{"compound": "Cu/Cu(111), single adatom at an A-type step with alternating Cu and Sn edge atoms", "method": "r2SCAN+rVV10", "remark": "this method missed its lab check on metal adatoms; the adatom is metastable, as it's lower once it enters or rearranges the surface; the added element's arrangement is assumed", "adsorption energy at the step's foot, from the free atom (negative if bound) [eV]": -3.792}
{"compound": "single Ru adatom at a B step of stepped Ru(0001) (triangular microfacet, every third step-edge site being Bi)", "method": "RPBE", "remark": "the same calculation in r2SCAN+rVV10 missed its lab check on metal adatoms; the adatom is metastable, as it's lower once it enters or rearranges the surface; functionals disagree on its spin; the added element's arrangement is assumed", "adsorption energy at the step's foot, from the free atom (negative if bound) [eV]": -5.157}
{"compound": "a single Ir adatom at a B step (with a triangular microfacet), with Zn in every second site of its edge, of Ir(111)", "method": "PBEsol", "remark": "the same calculation in r2SCAN+rVV10 missed its lab check on metal adatoms; the adatom is metastable, as it's lower once it enters or rearranges the surface; the added element's arrangement is assumed", "adsorption energy at the step's foot, from the free atom (negative if bound) [eV]": -7.172}